## Ca1 La3 Te4 (Cmmm), Ca<sub>La</sub><sup>0</sup> (site 1 of 2), 32 atoms/cell
LDA results
density of states within about 0.4 eV of the Fermi energy: 0.438 states/eV per atom